First-principles data

## WMo2S4TeSe, nanosheet
PBEsol results
remark: doubtful
ionization potential: 5.30 eV

## hexagonal-diamond Ge(11-20) surface in P63/mmc, 8.0 Å film, hydrogen-capped
PBEsol results
ionization potential: 4.64 eV

## Na2BrCl(110) surface in P4/mmm, 14.4 Å film
PBE+D3(BJ) results
ionization potential: 6.53 eV

## BiSbTe3 in P2/m, nanosheet, 2 layers
HSE06@PBE results
ionization potential: 4.84 eV

## KSb in P21/c, (010) surface, 10.6 Å film
PBE+D3 results
ionization potential: 3.13 eV

## WMoSe4 in Pmma, nanosheet, 4 layers
HSE06 results
ionization potential: 5.27 eV

## Ga4GeS8(110) surface in C2/m, 3.5 Å film
PBE+D3(BJ) results
remark: doubtful: the cells may differ in a second way, such as a distortion that only some of them made, so their differences needn't come from the stated change
ionization potential: 6.16 eV

## Sb2Ge3O9 in P63/m, sheet, 2 layers
HSE06@PBE results
ionization potential: 6.53 eV